With r²SCAN, we obtain for a (010) slab of Li2GeO3 [No. 36] (terminated by O over 2 Li) a surface energy per unit area of 1.1 J/m^2.